Computed values

1. GeSb2Te4 (R-3m), (10-11) surface, 11.0 Å film: DFT (PBEsol) work function φ 4.78 eV
2. SnTiS2Se2 (Cm), two-dimensional crystal, 1 ML: DFT (PBE) (remark: doubtful) work function φ 5.87 eV